Simulation summary

compound	space group	case	method	remark	result
dissociation of Al(Me-amd)(CH3)2* into Al(CH3)2* and Me-amd* on Co(0001)	-	Me-amd: N,N'-dimethylacetamidinate	RPBE//rev-vdW-DF2	-	energy of the transition state relative to the gas-phase reactant 0.86 eV
Si(111), with one H on each top Si atom	-	etch step (*Si)2SiBr2 → the surface without it + SiBr2(g) (SiBr2 leaving; once the site has reacted with 1 HBr), 1.15 nm² cell	r2SCAN+rVV10	the saddle may be that of another motion	zero-point correction to the activation barrier -0.09 eV
3C-GaP	-	nearest-neighbor V_Ga–Si_Ga pair, minimum-energy configuration at every charge state	DD-r2SCAN	not checked against measurements	transition level above valence band (-1/-2) 0.93 eV; pressure coefficient of the transition level's height above the valence band (-1/-2) -9 meV/GPa; pressure coefficient of the transition level's depth below the conduction band (-1/-2) -8 meV/GPa
β-Ga2O3	C2/m	nearest-neighbor V_Ga–Ti_Ga pair, charge +1, spin 1/2, on the Ga site with 4 O at a mean 1.84 Å and the Ga site with 4 O at a mean 1.84 Å, about C2 symmetry, nucleus: O with 2 Ga at 1.87 to 2.03 Å and 1 Ti at 2.05 Å, 3.15 Å from the atom with the most spin, mean of 2 alike	HSE06	the ground state is unsure; may be spin-contaminated	principal ¹⁷O hyperfine value (smallest in size) -25.5 MHz; principal ¹⁷O hyperfine value (middle in size) -26.5 MHz; principal ¹⁷O hyperfine value (largest in size) 217 MHz; core-polarization part of the isotropic ¹⁷O hyperfine coupling -70.0 MHz